1. a-In<sub>0.7</sub>B<sub>0.3</sub>O<sub>1.09</sub>N<sub>0.27</sub> gate dielectric on 4H-SiC: DFT-r2SCAN (remark: a learned potential made the glass) gate insulator density ρ<sub>ins</sub> 5.589 g/cc
2. amorphous Ga0.7Al0.3O0.91N0.39 on 4H-SiC: DFT-r2SCAN (remark: a learned potential made the glass) gate insulator density ρ<sub>ins</sub> 4.354 g/cc, high-frequency dielectric constant of the insulator 3.666
3. a-Y<sub>0.9</sub>Ta<sub>0.1</sub>O<sub>1.6</sub> gate dielectric on GaN: DFT-r2SCAN (remark: a learned potential made the glass) gate insulator density ρ<sub>ins</sub> 5.282 g/cc, high-frequency dielectric constant of the insulator 3.793
4. a-Zr<sub>0.6</sub>Al<sub>0.4</sub>O<sub>1.8</sub> gate dielectric on Si: DFT-r2SCAN (remark: a learned potential made the glass; this method failed its lab check) gate insulator density ρ<sub>ins</sub> 4.509 g/cc, high-frequency dielectric constant of the insulator 3.832